First-principles data

Rh (Fm-3m), cleavage through a sheet of interstitial N in the (111) plane, 4.0 N per nm² or 1 per 4 primitive cells of the plane, neutral cell, cut between atomic planes 2.19 Å apart / RPBE on rescaled r2SCAN geometries (remark: not checked against measurements; may be of another magnetic state) / change in rigid work of separation per N atom relative to the pure crystal -1.76 eV / peak cohesive stress in unrelaxed cleavage, approximated by the stress at r2SCAN's peak-stress opening 24.8 GPa / peak traction change Δσ_max/σ_max,0 relative to the pure crystal (estimated at the r²SCAN peak opening) -16.6 %